| Crystal | Space group | Method | Remark | Result |
|---|---|---|---|---|
| Na2CuO2 | Immm | r2SCAN+U | - | largest atomic moment 0.63 μB; magnetisation 0.00 T; lead of parallel spins over the best other order -7.4 meV per magnetic atom |
| FeCoAl4 | C2/m | r²SCAN | - | largest atomic moment 0.85 μB; magnetisation 0.15 T; size of the spin polarisation at Fermi level 100 %; lead of parallel spins over the best other order 7 meV per magnetic atom |
| ScMgNi5 | P1 | r²SCAN | the magnetic order is undecided | largest atomic moment 0.37 μB; magnetisation 0.12 T; size of the spin polarisation at Fermi level 32 % |
| hexagonal Mg2Fe3SbO9 | #193 | r2SCAN+U | - | largest atomic moment 3.77 μB; magnetisation 0.00 T; lead of parallel spins over the best other order -240 meV per magnetic atom |
| hexagonal In2V2Te5 | #194 | r2SCAN+rVV10 | - | largest atomic moment 2.14 μB; magnetisation 0.00 T; size of the spin polarisation at Fermi level 0.00 %; lead of parallel spins over the best other order -23 meV per magnetic atom |
| monoclinic HgMnS2 | #12 | r²SCAN | - | largest atomic moment 4.34 μB; magnetisation 0.00 T; lead of parallel spins over the best other order -25 meV per magnetic atom |
| orthorhombic TaMoO | #31 | r²SCAN | the magnetic order is undecided | largest atomic moment 0.17 μB; magnetisation 0.00 T; size of the spin polarisation at Fermi level 0.00 %; lead of parallel spins over the best other order 0.0 meV per magnetic atom |
| cubic ScTi2Mn | #216 | r²SCAN | - | largest atomic moment 3.94 μB; magnetisation 0.03 T; size of the spin polarisation at Fermi level 53 %; lead of parallel spins over the best other order -289 meV per magnetic atom |
| hexagonal Mg2V3S5 | #187 | r²SCAN | - | largest atomic moment 2.31 μB; magnetisation 0.00 T; lead of parallel spins over the best other order -295 meV per magnetic atom |
| Pd2AuGaO5 | C2/m | r²SCAN | the magnetic order is undecided | largest atomic moment 0.24 μB; magnetisation 0.00 T; size of the spin polarisation at Fermi level 0.00 %; lead of parallel spins over the best other order -3.4 meV per magnetic atom |
| cubic Fe2CoBe | #216 | r²SCAN | - | largest atomic moment 2.61 μB; magnetisation 1.77 T; size of the spin polarisation at Fermi level 55 %; lead of parallel spins over the best other order 110 meV per magnetic atom |
| monoclinic Cu2RuO5 | #14 | r²SCAN | the magnetic order is undecided | largest atomic moment 0.76 μB; magnetisation 0.00 T; size of the spin polarisation at Fermi level 0.00 % |